| Crystal | System | Functional | Remark | Result |
|---|---|---|---|---|
| β-Si3N4(0001) with 6.0 NH2 and 6.0 NH per nm² | reaction N-H* + SiH2Me2 → N-SiHMe2* + H2 (first ligand exchange), 1.50 nm² cell | transition-state theory on r²SCAN+rVV10 | this method missed its lab check on barriers | log10(k/s⁻¹) from the adsorbed state at 300 °C -0.5; log10(k/s⁻¹) from the adsorbed state at 400 °C 1.4 |
| amorphous SiO2 with 4.1 × 10¹⁴ OH groups/cm² | reaction O-H* + O-Ti(OEt)3* → (O)2Ti(OEt)2* + EtOH (later ligand exchange; following O-H* + Ti(OEt)4 → O-Ti(OEt)3* + EtOH; the grafted Ti is bonded to one O of the surface), lateral cell size 1.45 nm² | transition-state theory on HSE06-D3(BJ)//r²SCAN+rVV10 with a CCSD(T) cluster correction | r2SCAN+rVV10 missed its lab check on barriers; may be largely strain; one patch of a glass that a learned potential made; the products lie above the transition state | log₁₀ k at 100 °C (barrier crossing, k in s⁻¹) 2.8; log₁₀ k at 200 °C (barrier crossing, k in s⁻¹) 4.8; log₁₀ k at 300 °C (barrier crossing, k in s⁻¹) 6.1; log₁₀ k at 400 °C (barrier crossing, k in s⁻¹) 6.9 |
| Ge(110) surface with its remaining dangling bonds terminated by H | reaction SnH3* + H* → SnH2* + H2(g) (elimination from an adsorbed fragment; the group's H leaves with the other site's H) at two bonded surface atoms (Ge-SnH3 and Ge-H), lateral cell area of 1.36 nm² | transition-state theory on RPBE//r²SCAN+rVV10 | not checked against measurements | log10 k (k in s⁻¹) at 300 °C 2.1; log10 k (k in s⁻¹) at 400 °C 3.7; log10 k (k in s⁻¹) at 500 °C 4.9 |
| H-terminated Si(100)-(2×1) (one H per dimer atom) | etch step (*Si)2(*SiH)Si• + Cl2(g) → (*Si)2(*SiH)SiCl + Cl(g) (the dangling bond taking Cl from Cl2), 1.18 nm² slab model | transition-state theory on r²SCAN+rVV10 | this method missed its lab check on barriers; semilocal DFT tends to lower or remove radicals' barriers | log10(k/s⁻¹) for barrier crossing from the adsorbed state at 25 °C 10.4; log10(k/s⁻¹) for barrier crossing from the adsorbed state at 250 °C 11.1; log10(k/s⁻¹) for barrier crossing from the adsorbed state at 600 °C 11.6 |
| otherwise clean GaN(10-10) surface | reaction OH* + H* → O* + H2(g) (elimination from an adsorbed fragment; the group's H leaves with the other site's H, and its O atom bonds to that site) at two bonded surface atoms (Ga-OH and N-H), lateral cell area of 1.32 nm² | transition-state theory on rev-vdW-DF2//r²SCAN+rVV10 | not checked against measurements | log10 k (k in s⁻¹) at 700 °C -9.5; log10 k (k in s⁻¹) at 900 °C -5.7; log10 k (k in s⁻¹) at 1100 °C -3.0 |